Simulation summary

gallium monoxide (No. 92)
functional: HSE06 hybrid DFT
calculated minimum direct band gap: 4.930 eV

orthorhombic In₂GaAlN₄ (Imm2, #44), +2% biaxial strain in the (001) plane
functional: r2SCAN meta-GGA
calculated minimum direct band gap: 0.949 eV

HgPb$_5$S$_3$Te$_3$ (No. 156)
functional: r²SCANh
calculated minimum direct band gap: 1.287 eV
median optical excitation energy: 2.891 eV

Bi$_2$InO$_6$Y (No. 7), (001) in-plane biaxial strain of +2.4%
functional: r²SCANh
calculated minimum direct band gap: 4.225 eV